Calculated properties

orthorhombic perovskite potassium metaniobate, -1% uniaxial deformation along [100] by PBE -> minimum optical phonon frequency ω_min at the Γ point (imaginary modes negative) 149.6 cm⁻¹, average high-frequency dielectric constant 5.019 [expt.: unstrained KNbO3 (Amm2): electronic permittivity 4.69]
SnMgHgSe2S2 (#5) by PET-OMAD-S (machine-learned potential) -> minimum optical phonon frequency ω_min at the Γ point (imaginary modes negative) 41.18 cm⁻¹
NaTl-type InLi by PBEsol -> minimum optical phonon frequency ω_min at the Γ point (imaginary modes negative) 131.7 cm⁻¹
In4AsN3 (#215), +1.5% uniaxial deformation along [111] by GFN1-xTB (tight binding) -> minimum optical phonon frequency ω_min at the Γ point (imaginary modes negative) 47.61 cm⁻¹
1T-vanadium(IV) telluride (#164) by PBE+D3(BJ) -> minimum optical phonon frequency ω_min at the Γ point (imaginary modes negative) 108.6 cm⁻¹
Pb3NiP4 (#121) by MACE-MPA-0 (machine-learned potential) -> minimum optical phonon frequency ω_min at the Γ point (imaginary modes negative) 41.48 cm⁻¹
Ru6GaSn (P-6m2) by SevenNet-l3i5 (machine-learned potential) -> minimum optical phonon frequency ω_min at the Γ point (imaginary modes negative) -26.79 cm⁻¹
HfSiO4 (hafnium(IV) silicate) (#141), +3% shear, axes [110] and [001] by PBEsol -> minimum optical phonon frequency ω_min at the Γ point (imaginary modes negative) 135.0 cm⁻¹, average high-frequency dielectric constant 3.971, mean long-wavelength refractive index 1.993 [expt.: unstrained HfSiO4 (phase not stated): electronic permittivity 3.8]
PbNa2PBr (#65) by PET-OMAD-S (machine-learned potential) -> minimum optical phonon frequency ω_min at the Γ point (imaginary modes negative) -35.25 cm⁻¹
Al2Hf4CN (#164) by SevenNet-l3i5 (machine-learned potential) -> minimum optical phonon frequency ω_min at the Γ point (imaginary modes negative) 44.07 cm⁻¹
CuPt (#123), under 9 GPa pressure by PBE -> minimum optical phonon frequency ω_min at the Γ point (imaginary modes negative) 162.7 cm⁻¹
RuAl2 (#225) by PBE -> minimum optical phonon frequency ω_min at the Γ point (imaginary modes negative) 251.9 cm⁻¹
NiFeMn (#44) by MEAM (force field) -> minimum optical phonon frequency ω_min at the Γ point (imaginary modes negative) 147.4 cm⁻¹
monoclinic InSe (C2/m), +2.25% biaxial strain in the (010) plane, other dimensions held by PBE+D3(BJ) -> minimum optical phonon frequency ω_min at the Γ point (imaginary modes negative) 51.85 cm⁻¹
Cd2AsBr (#156), +0.5% isotropic strain within the (0001) plane by PBE -> minimum optical phonon frequency ω_min at the Γ point (imaginary modes negative) 27.93 cm⁻¹
δ′-niobium(III) nitride (#194), -1% uniaxial deformation along [0001] by PBE -> minimum optical phonon frequency ω_min at the Γ point (imaginary modes negative) 166.1 cm⁻¹
Ta2NbC3 (I4/mmm) by PET-OMAD-S (machine-learned potential) -> minimum optical phonon frequency ω_min at the Γ point (imaginary modes negative) 109.6 cm⁻¹
cubic potassium metatantalate, +3% uniaxial deformation along [110] by PBEsol (remark: doubtful) -> minimum optical phonon frequency ω_min at the Γ point (imaginary modes negative) -103.2 cm⁻¹
TiPtN2 (#166) by PBE -> minimum optical phonon frequency ω_min at the Γ point (imaginary modes negative) -349.8 cm⁻¹
SnGeO4 (#65), +3% uniaxial deformation along [100] by PET-MAD-S 1.6 (machine-learned potential) -> minimum optical phonon frequency ω_min at the Γ point (imaginary modes negative) 139.3 cm⁻¹
Mo3Ti (#65) by PBE -> minimum optical phonon frequency ω_min at the Γ point (imaginary modes negative) 107.8 cm⁻¹
Au3PtCo2Fe2 (#99) by EAM (force field) -> minimum optical phonon frequency ω_min at the Γ point (imaginary modes negative) 81.19 cm⁻¹
TiHf5N6 (#10) by PET-OMat-S (machine-learned potential) -> minimum optical phonon frequency ω_min at the Γ point (imaginary modes negative) 102.9 cm⁻¹
CuNaSe (#129) by CHGNet 0.3.0 (machine-learned potential) -> minimum optical phonon frequency ω_min at the Γ point (imaginary modes negative) 40.49 cm⁻¹